## B4 Ca1 Li8 O12 Sr1 [P2/m]
DFT-r2SCAN results
remark: doubtful: it includes the strain energy of another functional's geometry
ΔE_mix vs. Pnnm Li4CaB2O6 and Pnnm Li4SrB2O6: 3.323 meV atom⁻¹

## CaHfTe3 [Pnma]
DFT-PBE results
formation energy per atom: -1.06 eV/atom

## (10-10)-oriented Cd6 S3 Se2 Te1 surface [P31m], d_slab = 6.5 Å
DFT-r2SCAN results
ionization energy: 6.04 eV

## Re1 S6 W2 [Cm]
PBE+D3(BJ) results
remark: doubtful
electronic DOS in a window of about ±0.4 eV centered on the Fermi energy: 0.391 states/eV per atom